At the MACE-MPA-0 (machine-learned potential) level, SbB3N2P2 [#156] (remark: doubtful: it relaxed to a cell whose proportions differ from the given one's by over 8%) shows a formation energy of 0.0 eV/atom.

At the optB88-vdW level, PtNi3Si4 [Cmc21] (+0.75% shear strain between [100] and [010]) shows a density of states within about 0.4 eV of the Fermi level of 0.294 states/eV per atom.